{"formula": "freestanding (010)-oriented antipolar Pbca HfO2 thin film with a thickness of 4 cation layers", "case": "pristine surface, indexed using lattice parameters 10.0, 5.2 and 5.0 Å", "xc": "one-shot HSE06 on r²SCAN+rVV10 orbitals and geometries", "remark": "not checked against measurements", "total energy of the corresponding bulk phase relative to the bulk m-phase (P21/c) [meV per cation]": 56.9}
{"formula": "freestanding (111)-oriented ZrO2 thin film 8 cation layers thick, cut from the ferroelectric orthorhombic Pca2_1 phase", "case": "polar axis: c, surface substitution: one O by 2 F, substitutions per face: 4, cell area: 46 Å²", "xc": "PBEsol on r²SCAN+rVV10 geometries", "remark": "not checked against measurements", "total energy of the corresponding bulk phase relative to the bulk m-phase (P21/c) [meV per cation]": 52.3, "vacuum-level shift on going from the negatively to the positively polarised face [eV]": -1.71}